compound  system  functional  remark  result
H at an interstitial site in amorphous In-Ga oxide (In:Ga = 1:5 at. ratio)  electron chemical potential at the CBM, ½H2 as the reservoir  HISS  a learned potential made the glass; the activation energy is too high, to judge by measurements  standard deviation over samples of the lowest formation energy plus long-range migration barrier (charge +1) 0.13 eV
V_O in amorphous In-Ga-Zn-O (In:Ga:Zn = 4:1:1 at. ratio)  electron chemical potential at the CBM, ½O2 as the reservoir  HSE06 (relaxed in HSE06)  a learned potential made the glass; not checked against measurements  standard deviation over samples of the lowest formation energy plus long-range migration barrier (charge +2) 0.27 eV
H at an interstitial site in amorphous Sn-Zn oxide (Sn:Zn = 1:1 at. ratio)  electron chemical potential at the CBM, ½H2 as the reservoir  HISS  a learned potential made the glass; the activation energy is too high, to judge by measurements on In-Ga-Zn oxides  standard deviation over samples of the lowest formation energy plus long-range migration barrier (charge +1) 0.09 eV